DFT results

According to WC, Pt7Co (No. 225) has a density of states within about 0.2 eV of the Fermi level of 1.513 states/eV per atom, a spin polarisation near the Fermi level of -26.89 % and a largest spin moment on one atom of 2.094 μB.
According to r2SCAN-L, Ca2MoO4 (No. 139) (at the lattice parameters of Sr2MoO4) has a density of states within about 0.2 eV of the Fermi level of 0.331 states/eV per atom.
At the r2SCAN+rVV10 level, TiMnTe4 (No. 164) (biaxially strained by +3% in the (0001) plane) shows a density of states within about 0.2 eV of the Fermi level of 0.517 states/eV per atom, a spin polarisation near the Fermi level of 59.89 %, a largest spin moment on one atom of 3.631 μB, an energy relative to the unstrained cell of 11.11 meV/atom and a mean in-plane stress, positive in tension of 2.053 GPa.
According to DFT-PBEsol, NbTe (No. 194) (biaxially strained by +2% in the (11-20) plane) has a density of states within about 0.2 eV of the Fermi level of 0.578 states/eV per atom, a mean Fermi velocity of 3.435 10⁵ m/s, an energy relative to the unstrained cell of 9.375 meV/atom and a mean in-plane stress, positive in tension of 2.971 GPa.